First-principles data

Task: estimate the r2SCAN+rVV10//rev-vdW-DF2 result for the surface reaction SiH$_2$F$_2$_ads → SiHF$_2$_ads + H_ads on Ti$_5$Si$_3$(0001), Si/Ti termination (remark: the same calculation in rev-vdW-DF2 missed its lab check; run without spin, with rev-vdW-DF2's change with spin added; the program warned about an electronic state).
Answer: activation energy (E$_a$) relative to the adsorbed reactant state 0.86 eV and transition-state energy relative to the gas-phase reactant -1.70 eV

Task: estimate the optB88-vdW//rev-vdW-DF2 result for the reaction CH3CH2OH* → CH2CH2OH* + H* on Ir(111) precovered with 3.1 acac per nm² (1.61 nm² cell, acac: acetylacetonate) (remark: the same calculation in rev-vdW-DF2 missed its lab check on clean surfaces' barriers; the layer has a lower arrangement that the search missed; the layer rearranges into a higher form than its reference, and a lower one may exist; the search may have missed a lower arrangement of the layer).
Answer: activation energy (E$_a$) relative to the adsorbed reactant state 1.19 eV and transition-state energy relative to the gas-phase reactant 0.72 eV